Computed values

[r2SCAN] Pt-Zn compound PtZn3 [I4/mmm], (100) face, slab thickness = 5.6 Å: surface formation energy = 1.48 J/m^2
[HSE06] Ta2W [Cmcm], (001) surface, 9.2 Å film (remark: doubtful: it includes the strain energy of another functional's geometry): surface formation energy = 2.94 J/m^2
[HSE06] cobalt gallium germanide (CoGaGe) [P4/nmm], (001) face, slab thickness = 10.9 Å (remark: doubtful: it includes the strain energy of another functional's geometry): surface formation energy = 1.27 J/m^2
[HSE06] Ba-Ag-Zn compound BaAgZn2 [R3m], (11-20) face, slab thickness = 4.5 Å (remark: doubtful: it includes the strain energy of another functional's geometry): surface formation energy = 0.61 J/m^2
[PET-OMat-S (machine-learned potential)] Hf-Cu compound HfCu2 [I4/mmm], (110) face, slab thickness = 6.9 Å: surface formation energy = 1.50 J/m^2
[MACE-MPA-0 (machine-learned potential)] tin selenide (Sn3Se4) [C2/m], (001) face, slab thickness = 18.6 Å: surface formation energy = 0.32 J/m^2
[r2SCAN+rVV10] Sc-Hf-In compound Sc2HfIn3 [P4/mmm], (110) face, slab thickness = 8.9 Å: surface formation energy = 1.31 J/m^2
[r2SCAN] Cd4ZnS4Te [R3m], (11-20) face, slab thickness = 6.2 Å: surface formation energy = 0.36 J/m^2
[PBEsol] Mn-Fe-Al compound MnFeAl2 [Fm-3m], (110) face, slab thickness = 8.2 Å: surface formation energy = 1.97 J/m^2
[PET-OMat-S (machine-learned potential)] terbium ruthenium phosphide (TbRu2P2) [I4/mmm], (100) face, slab thickness = 6.0 Å: surface formation energy = 1.78 J/m^2
[PBEsol] Cu5Ge [C2/m], (100) surface, 7.6 Å film: surface formation energy = 1.61 J/m^2
[PBEsol] gadolinium silicide (GdSi) [Pnma], (010) face, slab thickness = 5.8 Å: surface formation energy = 1.30 J/m^2